DFT results

At the PBEsol+DMFT level, Fe2YGeSi (space group I4mm, tetragonal) shows a maximum long-time d-shell magnetic moment in the paramagnetic phase of 0.439 μ_B, a largest instantaneous d-shell magnetic moment of 1.754 μ_B and a mass enhancement factor of 1.505.